Calculated properties

## NaLiCa2AsP (Pm), superlattice with 2/2 periodicity
PBEsol results
bulk modulus: 39 GPa

## CaMgAsCl (R-3m), under 6 GPa
PBEsol+D3(BJ) results
lowest zone-centre optic mode frequency (negative when imaginary): 94.37 cm^-1

## KGeAs (P63mc)
PBEsol results
calculated minimum direct band gap: 0.438 eV

## Sr3MgO (Pm-3m)
PBEsol results
remark: doubtful
density of states within about 0.2 eV of the Fermi energy: 0.780 states/eV per atom